DFT results

| Crystal | System | Functional | Remark | Result |
|---|---|---|---|---|
| •Al≡N3 dangling bond with an added Cl, near the interface of Si3N4 on polar-face Al0.25Ga0.75N | 0.7 Å deep in Al0.25Ga0.75N, measured from interface 1, its cation face (0001) adjoining Si3N4 | DFT-r2SCAN | one site in one model; the site was built around H, so may be tight; a lower structure may be missing; not checked against measurements | binding energy of Cl relative to a free Cl atom (positive if bound), charge state 0 before and after binding 3.60 eV; E_bind(Cl) (relative to the isolated atom, εF at the VBM of Al0.25Ga0.75N, positive if exothermic) 1.07 eV; binding energy with respect to free atomic chlorine for a mid-gap Fermi level in Al0.25Ga0.75N (positive means favourable) 2.52 eV; binding energy with respect to free atomic chlorine for a Fermi level at the Al0.25Ga0.75N conduction-band edge (positive means favourable) 3.60 eV |
| gallium dangling bond back-bonded to three N atoms with an Cl atom added, near the interface of SiO2 on the polar faces of GaN | distance from interface 1 0.6 Å, within GaN, (0001) Ga-face in contact with SiO2 | DFT-r2SCAN | one site in one model; the site was built around H, so may be tight; a lower structure may be missing; the passivant also bonds to other atoms; not checked against measurements | binding energy of Cl relative to a free Cl atom (positive if bound), charge state +1 before and after binding 1.17 eV |
| O vacancy with added Cl near the Al2O3/Si(001) interface | d = 0.2 Å from interface 1 (upper Si(001)/a-Al2O3 interface) into amorphous Al2O3 | HISS | one site in one model; not checked against measurements | binding energy of Cl relative to a free Cl atom (positive if bound), charge state 0 before and after binding 0.72 eV; chlorine binding energy referenced to the free atom for a Fermi level at the silicon valence band edge (positive when bound) 2.37 eV; Cl detachment energy to a free atom (electron chemical potential at Si midgap, positive if bound) 1.67 eV; E_bind (isolated Cl atom reference, EF = E_CBM(Si), > 0 if bound) 0.97 eV |
| O-deficient site (V_O) with added Cl close to the a-Al2O3/a-SiO2 interface | 1.2 Å deep in a-Al2O3, measured from interface 1 | DFT-HSE06 | one site in one model; a nearby site is lower; a lower state of another sort isn't counted; includes a wider rearrangement of the stack; a lower structure may be missing; not checked against measurements | energy released on binding a free Cl atom, with the Fermi level at the valence-band maximum of amorphous Al2O3 0.30 eV; energy released on binding a free Cl atom, with the Fermi level at mid-gap of amorphous Al2O3 3.02 eV |
| O-deficient site (V_O) with added Cl close to the a-HfO2/a-SiO2 interface | 5.5 Å deep in a-HfO2, measured from interface 1 | HISS | one site in one model; a lower structure may be missing; not checked against measurements | binding energy of Cl relative to a free Cl atom (positive if bound), charge state +2 before and after binding 0.79 eV; energy released on binding a free Cl atom, with the Fermi level at mid-gap of amorphous HfO2 3.07 eV |